formula  space group  system  functional  remark  result
SnGe4C  No. 44  at 3 GPa  HSE06  -  mean density of states in a window of roughly ±0.2 eV centred on EF 0.068 states/eV per atom
Rb2Ca2AsSb  No. 99  -  vdW-DF2  -  cell volume per atom 39.9 Å³ per atom
Pb2SeS  No. 12  -  r2SCAN  -  frequency of the lowest Γ-point optical mode (negative values denote imaginary frequencies) 19.30 cm^-1
Ca3SeC3  No. 187  -1.5% uniaxial strain along [0001]  B3LYP  without LO-TO splitting  highest Γ-point phonon frequency 1746 cm^-1
C16 Zr2Ni  I4/mcm  +2.25% uniaxial strain along [110], other dimensions held  LAK  -  mean density of states in a window of roughly ±0.2 eV centred on EF 0.908 states/eV per atom
Li4CuNBrCl  No. 44  +1% biaxial strain in the (010) plane  WC  -  cell volume per atom 16.6 Å³ per atom
NbTeS  No. 10  -  rVV10  -  mean density of states in a window of roughly ±0.4 eV centred on EF 0.579 states/eV per atom; maximum zone-centre phonon frequency ω_max of the modelled cell 325.6 cm^-1; enthalpy of mixing ΔH_mix from the P-3m1 end members NbTe2 and NbS2 -8.851 meV per atom
LaPdBi  No. 216  -  PET-OMAD-S (machine-learned potential)  -  bulk modulus 65 GPa